Computed values

PBEsol predicts that Cu4Ni3Ru (Cmm2, orthorhombic) (+3.38% shear deformation between [010] and [100]) has a mean distance to the nearest neighbour of 2.451 Å, a shortest distance from Ru to its first shell of neighbours of 2.425 Å and a longest distance from Ru to its first shell of neighbours of 2.616 Å.

PBEsol gives Sn6AuPd (R-3, rhombohedral) a volume of 24 Å³ per atom.